Relaxed structures from a DFT study of P on B's site at the P core of the 30° Shockley partial in BP (F-43m)

They can include metastable forms and reference structures, such as a clean host or a free molecule. Learned potentials proposed many of the starting structures, and made any amorphous part.

The defect in the dipole's cell (B287P289, charge -1, net moment 1 μB), relaxed in r2SCAN:
576
Lattice="17.1489 -15.7539 0.7958 16.2748 15.7539 -0.6512 0 0 12.8304" pbc="T T T"
B 10.003 5.544 -0.211
P 10.004 7.533 -0.245
B 11.877 8.185 -0.152
B 22.998 8.206 -0.196
P 11.975 2.268 -0.052
P 13.774 4.906 -0.094
P 19.341 4.914 -0.08
B 15.628 5.561 -0.075
B 21.176 5.579 -0.124
P 15.611 7.526 -0.091
P 21.16 7.535 -0.134
B 17.464 8.179 -0.089
P 17.471 10.143 -0.07
P 11.892 10.162 -0.135
B 13.767 10.805 -0.077
B 19.322 10.796 -0.089
P 17.553 2.29 -0.007
B 13.824 2.941 -0.032
B 19.384 2.952 -0.036
P 13.812 12.772 -0.016
P 19.353 12.759 -0.042
B 15.684 13.429 0.007
P 10.264 -0.364 0.138
P 15.801 -0.333 0.092
B 12.091 0.305 0.1
B 17.628 0.325 0.07
B 10.349 -2.328 0.244
B 21.47 -2.28 0.212
P 23.415 -5.547 0.357
B 8.564 -4.958 0.387
B 25.287 -4.867 0.448
P 8.534 -3.009 0.382
P 25.291 -2.862 0.407
P 6.721 -5.606 0.47
B 4.924 -2.346 0.566
B 27.207 -2.255 0.728
P 5.011 -0.37 0.68
B 3.195 0.319 0.747
P 32.95 -0.337 0.917
P 3.297 2.302 0.897
B 5.152 2.96 0.922
B 31.138 0.334 0.964
P 27.361 -0.284 1.086
P 5.271 4.923 1.069
B 27.596 3.024 1.225
B 7.163 5.558 1.224
P 27.617 4.965 1.254
B 9.066 8.208 1.323
P 9.174 2.181 1.36
P 25.766 2.396 1.41
P 10.963 4.894 1.43
B 23.935 5.615 1.373
P 23.925 7.556 1.378
B 11.012 2.924 1.521
B 22.144 2.97 1.506
P 16.567 4.907 1.537
P 22.108 4.931 1.466
B 12.828 5.557 1.492
B 18.41 5.564 1.524
P 12.815 7.529 1.469
P 18.391 7.524 1.511
B 14.679 8.181 1.508
B 20.234 8.18 1.482
P 14.69 10.149 1.528
P 20.235 10.136 1.499
B 16.551 10.801 1.544
B 20.409 0.334 1.644
P 14.777 2.284 1.59
P 20.322 2.299 1.567
B 16.616 2.944 1.584
P 16.591 12.768 1.598
B 18.448 13.425 1.588
P 14.955 -13.435 1.745
B 16.807 -12.772 1.73
P 13.035 -0.343 1.714
P 18.58 -0.329 1.676
P 24.074 -0.275 1.668
B 9.3 0.261 1.729
B 14.865 0.32 1.684
P 16.857 -10.808 1.795
B 18.716 -10.153 1.808
B 13.182 -10.139 1.848
P 18.738 -8.186 1.838
B 15.033 -7.529 1.839
P 15.019 -5.57 1.831
B 16.865 -4.914 1.82
P 11.28 -2.971 1.845
P 16.824 -2.951 1.777
B 13.111 -2.306 1.79
B 18.667 -2.293 1.773
P 13.188 -8.184 1.868
B 20.601 -7.533 1.878
P 20.598 -5.563 1.867
B 11.318 -4.931 1.884
B 22.459 -4.901 1.927
P 22.429 -2.928 1.863
B 24.281 -2.233 1.921
P 24.342 -8.202 2.02
B 9.498 -7.553 1.961
P 9.486 -5.606 1.966
B 7.629 -2.39 2.034
B 25.76 0.536 1.985
P 26.23 -5.552 2.097
B 5.8 -4.968 2.101
P 5.808 -3.022 2.14
B 28.114 -4.924 2.253
P 28.151 -2.95 2.319
B 5.89 0.282 2.305
B 30.051 -2.315 2.392
P 7.643 -0.488 2.354
P 2.265 -0.341 2.351
B 0.442 0.328 2.402
P 5.923 2.227 2.508
P 30.234 -0.335 2.554
B 28.458 0.336 2.632
P 28.507 2.331 2.772
P 8.118 5.001 2.894
B 26.698 5.62 2.878
B 24.839 3.118 2.976
P 24.84 5.019 2.971
B 10.025 5.549 3.004
P 10.009 7.543 2.968
B 23.003 8.185 3.012
P 23.057 2.336 3.114
P 8.032 2.788 3.071
P 13.778 4.904 3.115
P 19.344 4.911 3.126
B 15.63 5.561 3.131
B 21.181 5.573 3.082
P 15.612 7.525 3.116
P 21.161 7.528 3.073
B 11.883 8.189 3.059
B 17.464 8.18 3.118
P 17.47 10.143 3.138
P 11.891 10.167 3.076
B 13.766 10.807 3.134
B 19.321 10.796 3.12
B 23.091 0.355 3.218
P 11.994 2.262 3.168
P 17.559 2.289 3.198
B 13.834 2.938 3.173
B 19.39 2.949 3.17
P 13.806 12.775 3.197
P 19.349 12.76 3.17
B 15.678 13.43 3.22
P 17.706 -13.44 3.322
B 19.572 -12.779 3.335
P 15.814 -0.333 3.294
P 21.306 -0.316 3.282
B 12.105 0.299 3.315
B 17.645 0.325 3.273
B 14.065 -12.762 3.377
P 14.096 -10.801 3.431
P 19.634 -10.814 3.411
B 15.944 -10.148 3.411
P 15.957 -8.185 3.437
B 17.81 -7.531 3.44
P 17.8 -5.568 3.432
B 14.09 -4.919 3.435
P 14.051 -2.958 3.394
P 19.613 -2.949 3.401
B 15.886 -2.297 3.37
B 21.458 -2.28 3.423
P 10.272 -0.366 3.376
B 21.508 -10.164 3.468
P 10.425 -8.195 3.543
P 21.535 -8.189 3.498
B 12.265 -7.534 3.483
P 12.251 -5.58 3.476
B 19.652 -4.913 3.452
B 10.352 -2.334 3.459
B 23.407 -7.537 3.595
P 23.416 -5.549 3.565
B 8.571 -4.984 3.603
P 8.545 -3.043 3.602
P 25.303 -2.874 3.608
P 6.724 -5.621 3.679
B 25.292 -4.873 3.654
B 4.92 -2.344 3.783
B 27.231 -2.267 3.917
P 4.99 -0.36 3.91
B 25.795 0.532 3.872
B 3.185 0.32 3.979
P 32.934 -0.337 4.146
P 3.325 2.303 4.146
P 27.471 -0.298 4.185
B 31.114 0.333 4.195
B 5.21 2.95 4.2
P 5.287 4.921 4.286
B 27.611 3.029 4.402
P 25.79 2.39 4.474
P 27.622 4.967 4.451
B 7.171 5.563 4.476
B 9.068 8.211 4.537
B 23.934 5.612 4.607
P 23.926 7.552 4.605
B 22.139 2.97 4.723
P 10.983 4.89 4.656
P 16.569 4.907 4.744
P 22.106 4.929 4.683
B 12.84 5.559 4.701
B 18.411 5.563 4.73
P 12.821 7.53 4.678
P 18.39 7.523 4.718
B 14.682 8.181 4.716
B 20.234 8.176 4.688
P 14.691 10.147 4.736
P 20.232 10.131 4.706
P 24.18 -0.269 4.764
P 14.786 2.284 4.801
P 20.318 2.298 4.784
B 11.113 2.919 4.774
B 16.622 2.944 4.791
B 16.551 10.8 4.751
P 16.588 12.765 4.805
B 18.442 13.425 4.797
B 16.807 -12.772 4.948
P 13.061 -0.347 4.916
P 18.572 -0.33 4.899
B 14.882 0.319 4.887
B 20.393 0.333 4.874
P 9.351 2.151 4.872
P 14.951 -13.435 4.96
P 16.856 -10.808 5.006
B 18.718 -10.153 5.02
P 18.739 -8.185 5.048
B 15.034 -7.529 5.046
P 15.02 -5.57 5.038
B 16.865 -4.914 5.028
P 16.824 -2.952 4.986
B 13.123 -2.311 4.996
B 18.665 -2.294 4.984
B 9.354 0.223 5.031
B 13.185 -10.137 5.052
P 13.19 -8.184 5.074
B 20.603 -7.532 5.089
P 20.601 -5.56 5.075
B 11.326 -4.943 5.09
B 22.464 -4.896 5.134
P 11.296 -2.983 5.052
P 22.44 -2.92 5.067
B 24.305 -2.226 5.112
P 24.344 -8.199 5.24
B 9.504 -7.571 5.169
P 9.499 -5.636 5.171
P 26.228 -5.548 5.308
B 5.798 -4.979 5.307
B 7.639 -2.44 5.257
P 5.803 -3.035 5.351
B 28.109 -4.918 5.466
P 28.141 -2.94 5.536
B 5.923 0.305 5.526
B 30.036 -2.309 5.607
P 7.639 -0.543 5.625
P 2.253 -0.341 5.563
B 0.446 0.33 5.608
P 30.149 -0.325 5.788
P 6.205 2.261 5.792
B 28.307 0.36 5.869
P 28.461 2.338 5.984
P 8.142 4.865 6.112
B 26.706 5.601 6.085
B 8.159 2.865 6.185
B 24.9 2.963 6.175
P 24.872 4.935 6.174
B 10.015 5.547 6.21
P 10.009 7.535 6.173
B 22.997 8.193 6.219
P 23.082 2.315 6.315
P 13.788 4.907 6.327
P 19.341 4.912 6.335
B 15.637 5.564 6.341
B 21.176 5.575 6.291
P 15.615 7.527 6.325
P 21.159 7.529 6.281
B 11.881 8.187 6.264
B 17.466 8.18 6.327
P 17.47 10.143 6.346
P 11.893 10.163 6.281
B 13.767 10.806 6.339
B 19.32 10.795 6.327
B 23.225 0.359 6.4
P 12.043 2.272 6.399
P 17.556 2.289 6.409
B 13.868 2.942 6.401
B 19.386 2.951 6.38
P 13.809 12.773 6.4
P 19.344 12.759 6.376
B 15.679 13.429 6.423
P 17.714 -13.439 6.535
P 15.811 -0.335 6.507
P 21.378 -0.318 6.471
B 12.155 0.303 6.516
B 17.634 0.324 6.485
B 14.043 -12.768 6.589
B 19.58 -12.775 6.556
P 14.088 -10.804 6.64
P 19.64 -10.811 6.622
B 15.94 -10.15 6.621
P 15.956 -8.186 6.645
B 17.809 -7.531 6.649
P 17.801 -5.567 6.64
B 14.091 -4.922 6.644
P 14.054 -2.962 6.605
P 19.618 -2.945 6.608
B 15.887 -2.299 6.579
B 21.469 -2.281 6.628
P 10.363 -0.399 6.599
B 21.518 -10.167 6.683
P 21.538 -8.191 6.708
B 12.266 -7.541 6.692
P 12.253 -5.586 6.686
B 19.655 -4.911 6.66
B 10.381 -2.363 6.674
P 10.426 -8.21 6.753
B 23.409 -7.534 6.809
P 23.415 -5.546 6.776
B 8.585 -5.029 6.796
P 8.579 -3.113 6.795
P 25.291 -2.861 6.822
P 6.723 -5.623 6.884
B 25.287 -4.866 6.865
B 4.91 -2.34 6.984
B 27.207 -2.254 7.143
P 4.958 -0.341 7.105
B 3.163 0.33 7.182
P 32.94 -0.337 7.336
P 3.359 2.306 7.347
B 31.132 0.334 7.381
B 5.274 2.945 7.408
P 27.36 -0.284 7.501
P 5.304 4.915 7.498
B 27.594 3.023 7.641
P 27.616 4.965 7.671
B 7.188 5.546 7.664
B 9.069 8.209 7.74
P 25.764 2.396 7.825
B 23.936 5.61 7.788
P 23.927 7.549 7.794
P 9.165 2.227 7.875
B 11.027 2.925 7.93
B 22.144 2.969 7.922
P 10.974 4.896 7.851
P 22.108 4.928 7.882
B 12.834 5.561 7.906
B 18.413 5.564 7.94
P 12.818 7.531 7.885
P 18.392 7.524 7.927
B 14.681 8.183 7.924
B 20.235 8.178 7.897
P 14.69 10.15 7.944
P 20.235 10.133 7.913
P 14.797 2.285 8.02
P 20.322 2.298 7.984
B 16.628 2.945 8.008
P 16.571 4.908 7.955
B 16.55 10.802 7.959
P 16.587 12.767 8.014
B 18.441 13.427 8.004
P 7.662 -0.551 8.091
P 13.067 -0.348 8.135
P 18.581 -0.329 8.093
P 24.074 -0.275 8.083
B 9.388 0.277 8.149
B 14.886 0.32 8.103
B 20.409 0.333 8.061
P 14.954 -13.434 8.162
B 16.808 -12.771 8.152
P 16.858 -10.807 8.212
B 18.72 -10.152 8.228
P 15.02 -5.57 8.248
B 16.865 -4.914 8.236
P 16.825 -2.951 8.194
B 13.127 -2.313 8.208
B 18.668 -2.293 8.19
B 13.182 -10.139 8.264
P 13.188 -8.186 8.285
P 18.739 -8.186 8.256
B 15.033 -7.53 8.255
B 20.602 -7.534 8.297
P 20.598 -5.563 8.283
B 11.329 -4.949 8.303
B 22.459 -4.9 8.344
P 11.303 -2.993 8.271
P 22.429 -2.928 8.279
B 24.281 -2.233 8.337
P 24.352 -8.215 8.441
B 9.505 -7.574 8.377
P 9.501 -5.64 8.383
B 7.655 -2.452 8.393
B 25.759 0.537 8.401
P 26.231 -5.552 8.512
B 5.801 -4.975 8.511
P 5.81 -3.028 8.545
B 28.114 -4.923 8.668
P 28.15 -2.95 8.735
B 5.991 0.29 8.692
B 30.05 -2.315 8.808
P 2.249 -0.339 8.772
B 0.432 0.329 8.819
P 30.232 -0.335 8.97
B 28.456 0.336 9.049
P 6.213 2.25 9.018
P 28.504 2.331 9.188
P 8.134 4.862 9.316
B 26.697 5.62 9.299
B 8.134 2.862 9.365
B 24.838 3.118 9.393
P 24.839 5.019 9.388
B 10.008 5.546 9.414
P 10.006 7.535 9.379
B 23.004 8.185 9.426
P 23.058 2.336 9.53
P 13.778 4.906 9.531
P 19.345 4.911 9.543
B 15.631 5.563 9.548
B 21.182 5.573 9.498
P 15.612 7.527 9.532
P 21.162 7.529 9.488
B 11.878 8.188 9.472
B 17.465 8.181 9.534
P 11.891 10.166 9.49
B 13.765 10.807 9.55
B 19.323 10.799 9.532
B 23.091 0.356 9.635
P 11.982 2.272 9.576
P 17.563 2.289 9.619
B 13.83 2.942 9.592
B 19.393 2.949 9.589
P 17.472 10.144 9.552
P 13.806 12.774 9.613
P 19.355 12.763 9.578
B 15.677 13.429 9.635
P 17.715 -13.44 9.737
P 15.817 -0.334 9.717
P 21.306 -0.315 9.699
B 12.112 0.306 9.712
B 17.647 0.325 9.693
B 14.06 -12.761 9.792
B 19.593 -12.778 9.756
P 14.094 -10.801 9.847
P 19.643 -10.813 9.828
B 15.942 -10.146 9.826
P 17.799 -5.566 9.848
P 14.053 -2.959 9.817
P 19.613 -2.948 9.817
B 15.888 -2.298 9.789
B 21.458 -2.279 9.839
P 10.296 -0.364 9.774
B 21.52 -10.17 9.887
P 15.956 -8.184 9.853
P 21.541 -8.193 9.914
B 12.266 -7.536 9.903
B 17.808 -7.529 9.855
P 12.253 -5.584 9.899
B 14.091 -4.92 9.854
B 19.652 -4.912 9.867
B 10.362 -2.335 9.865
P 10.425 -8.196 9.966
B 23.413 -7.541 10.01
P 23.418 -5.551 9.98
B 8.578 -4.993 9.993
P 8.559 -3.057 9.989
P 25.303 -2.875 10.023
P 6.727 -5.622 10.089
B 25.292 -4.872 10.069
B 4.928 -2.337 10.187
B 27.23 -2.267 10.333
P 5.024 -0.35 10.303
B 25.795 0.532 10.288
B 3.199 0.319 10.37
P 3.355 2.297 10.549
P 27.471 -0.298 10.601
P 32.931 -0.337 10.562
B 31.113 0.332 10.612
B 5.261 2.935 10.615
P 5.3 4.911 10.702
B 27.609 3.03 10.819
P 25.789 2.391 10.891
P 27.621 4.968 10.87
B 7.182 5.546 10.867
B 9.066 8.209 10.948
B 23.935 5.617 11.023
P 23.925 7.558 11.022
P 9.139 2.224 11.058
B 11 2.924 11.132
B 22.141 2.972 11.14
P 10.965 4.894 11.054
P 22.107 4.932 11.099
B 12.828 5.559 11.113
B 18.41 5.564 11.146
P 12.816 7.529 11.091
P 18.391 7.524 11.133
B 14.68 8.18 11.13
B 20.235 8.18 11.103
P 20.236 10.135 11.119
P 24.18 -0.269 11.18
P 14.774 2.285 11.216
P 20.32 2.299 11.201
B 16.615 2.944 11.209
P 16.567 4.907 11.16
P 14.692 10.147 11.15
B 16.553 10.8 11.166
P 16.593 12.765 11.219
B 18.45 13.424 11.208
P 7.617 -0.522 11.302
P 13.038 -0.342 11.336
P 18.572 -0.329 11.317
B 9.342 0.282 11.347
B 14.867 0.321 11.306
B 20.393 0.333 11.291
P 14.947 -13.435 11.371
B 16.799 -12.772 11.354
P 16.855 -10.807 11.418
B 18.716 -10.15 11.431
B 16.864 -4.914 11.445
P 16.824 -2.952 11.404
B 13.113 -2.306 11.413
B 18.665 -2.294 11.401
B 13.184 -10.137 11.469
P 13.189 -8.184 11.493
P 18.738 -8.184 11.461
B 15.033 -7.529 11.463
B 20.602 -7.53 11.5
P 15.02 -5.57 11.457
P 20.601 -5.559 11.488
B 11.32 -4.934 11.507
B 22.465 -4.896 11.547
P 11.284 -2.974 11.47
P 22.44 -2.919 11.481
B 24.305 -2.226 11.528
P 24.349 -8.215 11.647
B 9.498 -7.553 11.59
P 9.487 -5.608 11.593
B 7.643 -2.409 11.606
P 26.228 -5.551 11.722
B 5.801 -4.97 11.717
P 5.816 -3.025 11.749
B 28.108 -4.919 11.88
B 5.989 0.29 11.942
P 28.141 -2.941 11.951
B 30.036 -2.31 12.022
P 2.272 -0.343 11.965
B 0.457 0.328 12.017
P 30.15 -0.325 12.204
P 6.177 2.248 12.226
B 28.307 0.359 12.285
P 28.462 2.337 12.399
P 8.127 4.866 12.519
B 26.704 5.608 12.502
B 8.098 2.87 12.551
B 24.901 2.965 12.592
P 24.872 4.938 12.59
P 23.083 2.316 12.731
B 23.226 0.36 12.815
P 17.704 -13.44 12.933
B 19.558 -12.776 12.94
P 21.379 -0.317 12.886
B 14.043 -12.769 13.002
P 19.633 -10.812 13.028
B 15.94 -10.15 13.034
P 14.045 -2.957 13.021
P 19.618 -2.945 13.023
B 15.881 -2.297 12.995
P 14.088 -10.805 13.055
B 21.508 -10.161 13.083
P 15.956 -8.186 13.06
P 21.535 -8.188 13.116
B 12.262 -7.535 13.109
B 17.809 -7.531 13.062
P 12.247 -5.579 13.103
P 17.801 -5.566 13.055
B 14.086 -4.918 13.06
B 19.655 -4.911 13.074
P 10.421 -8.198 13.17
B 23.407 -7.535 13.211
